DFT results

At the DFT-r2SCAN level, CrMoO3 (R3c) shows a magnetic moment per atom of 0.00 μB/atom.
At the DFT-r2SCAN level, Nd6Fe2Ga (Immm) (remark: 4f moments left out) shows a magnetic moment per atom of 0.00 μB/atom.
According to r2SCAN+rVV10, In2GeSe5 (P-1) has a magnetic moment per atom of 0.00 μB/atom.
According to r2SCAN+U, ZnCo2HfO6 (P2_1) has a magnetic moment per atom of 0.00 μB/atom.